Simulation summary

Compound; Case; Theory; Remark; Shortest interfacial C-Ta bond, adsorbate C to substrate Ta [Å]; Shortest interfacial N-Ta bond, adsorbate N to substrate Ta [Å]; Largest Δr(C–N) upon adsorption [Å]; Maximum adsorption-induced N–N bond length change [Å]; Largest Δr(C–H) upon adsorption [Å]
1,2,4-triazole adsorbed on bare θ-TaN(0001), ending in Ta; coverage 1.12 per nm², intact; r2SCAN+rVV10; the surface is metastable, as it has a lower form; 2.19; 2.16; 0.137; 0.132; 0.030